formula  case  functional  remark  result
gas-phase reaction Al(CH3CH(CH2)CH3)2Cp → Al(CH3CH(CH2)CH3)(CH3)Cp + CH3CHCH2  -  PBE0-D3(BJ)  a bond opens before this saddle, over an unknown barrier  imaginary-mode wavenumber at the first-order saddle point, sign dropped 446 cm⁻¹; TS bond distance of the cleaving C–C bond 2.152 Å; aluminum-carbon distance in the activated complex (bond being broken) 2.032 Å; Al–C distance in the transition state, forming bond 2.161 Å
gas-phase reaction HN(CH3)2 → CH3NCH2 + H2  -  PBE0-D3(BJ)  -  imaginary-mode wavenumber at the first-order saddle point, sign dropped 2145 cm⁻¹; carbon-hydrogen distance in the activated complex (bond being broken) 1.517 Å; nitrogen-hydrogen distance in the activated complex (bond being broken) 1.447 Å; TS distance of the nascent H–H bond 1.068 Å
gas-phase reaction Ca(OEt)2 → Ca(OH)(OEt) + C2H4  -  PBE0-D3(BJ)  -  absolute wavenumber of the transition state's imaginary normal mode 762 cm⁻¹; internuclear distance of the partially broken C-H bond in the activated complex 1.701 Å; internuclear distance of the partially broken O-C bond in the activated complex 1.545 Å; d(O-H) of the forming bond in the transition state 1.072 Å
gas-phase reaction Zn(NEt2)2 + H2O → Zn(NEt2)(OH) + HNEt2  -  PBE0-D3(BJ)  -  absolute wavenumber of the transition state's imaginary normal mode 885 cm⁻¹; internuclear distance of the partially broken O-H bond in the activated complex 1.154 Å; internuclear distance of the partially broken Zn-N bond in the activated complex 1.959 Å; d(N-H) of the forming bond in the transition state 1.377 Å; d(Zn-O) of the forming bond in the transition state 2.091 Å
gas-phase reaction Lu(OMe)3 → LuH(OMe)2 + HCHO  -  PBE0-D3(BJ)  -  absolute wavenumber of the transition state's imaginary normal mode 260 cm⁻¹; internuclear distance of the partially broken C-H bond in the activated complex 2.690 Å; internuclear distance of the partially broken Lu-O bond in the activated complex 2.315 Å; d(Lu-H) of the forming bond in the transition state 2.001 Å
gas-phase reaction SiI(CH3)3 → Si(CH2)(CH3)2 + HI  -  ωB97M-V  -  imaginary-mode wavenumber at the first-order saddle point, sign dropped 482 cm⁻¹; carbon-hydrogen distance in the activated complex (bond being broken) 1.704 Å; silicon-iodine distance in the activated complex (bond being broken) 3.711 Å; I–H distance in the transition state, forming bond 1.785 Å
the gas-phase reaction FeCp2 + H2O → FeCp(OH) + CpH  -  PBE0-D3(BJ)  -  absolute wavenumber of the transition state's imaginary normal mode 1055 cm⁻¹; internuclear distance of the partially broken O-H bond in the activated complex 1.314 Å; internuclear distance of the partially broken Fe-C bond in the activated complex 3.068 Å; d(C-H) of the forming bond in the transition state 1.301 Å; d(Fe-O) of the forming bond in the transition state 1.876 Å
the gas-phase reaction MoEt5 → MoHEt4 + C2H4  -  PBE0-D3(BJ)  -  absolute wavenumber of the transition state's imaginary normal mode 162 cm⁻¹; internuclear distance of the partially broken C-H bond in the activated complex 1.858 Å; internuclear distance of the partially broken Mo-C bond in the activated complex 2.691 Å; d(Mo-H) of the forming bond in the transition state 1.667 Å
gas-phase reaction NbMe5 + NH3 → NbMe4(NH2) + CH4  -  PBE0-D3(BJ)  -  absolute wavenumber of the transition state's imaginary normal mode 1334 cm⁻¹; internuclear distance of the partially broken N-H bond in the activated complex 1.315 Å; internuclear distance of the partially broken Nb-C bond in the activated complex 2.471 Å; d(C-H) of the forming bond in the transition state 1.377 Å; d(Nb-N) of the forming bond in the transition state 2.173 Å
gas-phase reaction NiCp2 + HF → NiCpF + CpH  -  PBE0-D3(BJ)  -  absolute wavenumber of the transition state's imaginary normal mode 716 cm⁻¹; internuclear distance of the partially broken F-H bond in the activated complex 1.296 Å; internuclear distance of the partially broken Ni-C bond in the activated complex 3.097 Å; d(C-H) of the forming bond in the transition state 1.280 Å; d(Ni-F) of the forming bond in the transition state 1.933 Å
gas-phase reaction InMe3 + HF → InMe2F + CH4  -  PBE0-D3(BJ)  -  absolute wavenumber of the transition state's imaginary normal mode 774 cm⁻¹; internuclear distance of the partially broken F-H bond in the activated complex 1.108 Å; internuclear distance of the partially broken In-C bond in the activated complex 2.372 Å; d(C-H) of the forming bond in the transition state 1.476 Å; d(In-F) of the forming bond in the transition state 2.299 Å
gas-phase reaction In(iPr-amd) + H2O → In(OH) + HiPr-amd  iPr-amd: N,N'-diisopropylacetamidinato  PBE0-D3(BJ)  -  absolute wavenumber of the transition state's imaginary normal mode 67 cm⁻¹; internuclear distance of the partially broken O-H bond in the activated complex 1.073 Å; internuclear distance of the partially broken In-N bond in the activated complex 3.138 Å; d(N-H) of the forming bond in the transition state 1.477 Å; d(In-O) of the forming bond in the transition state 2.350 Å